First-principles data

* RuInAs2 (space group P21/c): r2SCAN+rVV10 average volume per atom 19 Å³/atom
* Al4As2Se3 (space group P42/mcm): r2SCAN+rVV10 E_form -0.8 eV/atom
* HfSnTe3 (space group Pnma): r2SCAN average volume per atom 35 Å³/atom
* MgCr(O2)(PO4) (space group C2/m): r2SCAN+U magnetic moment 0.0 μB/atom
* BiCuTiO4 (space group Pca21): r2SCAN+rVV10 density 6.24 g/cm^3, energy relative to competing phases 103 meV per atom, energy of cohesion 5.26 eV/atom
* Tl2YAuS3 (space group C2/c): r2SCAN+rVV10 shear modulus of elasticity 14 GPa, Young's modulus 39 GPa
* ordered Ta0.25Nb0.75C (space group R-3m): r2SCAN B0 318 GPa
* TaMn7Ni8As8 (space group R3m): r2SCAN magnetic moment 1.3 μB/atom
* Hg3P2 (space group R-3m): r2SCAN+rVV10 density 8.25 g/cm^3, energy relative to competing phases 110 meV per atom, energy of cohesion 1.75 eV/atom
* Mn2CoSi3 (space group P3): r2SCAN E_form -0.4 eV/atom
* Au3AlO4 (space group Cmmm): derived from AFQMC on cohesion (with the RPA's size correction) correlation part of the cohesive energy 2.28 eV/atom
* Tb2CdGe2 (space group P4/mbm), (310) face: r2SCAN work function 3.7 eV